Crystal, Space group, Case, Functional, Remark, Lattice thermal conductivity κL at room temperature in the mass-only approximation for defect scattering [W/m-K]
ZnInGaO4 (zinc indium gallium oxide), #160, "Mn dopant on an In site, ordered cell, q = +1, 3 unpaired spins, no phonon-electron scattering, n_def = 1e20 cm⁻³, isotropic average", HSE06 (partly with r2SCAN force constants) + T-matrix and Boltzmann transport, "the same calculation in r2SCAN missed its lab check on dopants that give free carriers; leaves out scattering by the defect's spin or reorientation; the change in the bonds probably reaches beyond the atoms calculated; the real, disordered material conducts heat much less well", 23.6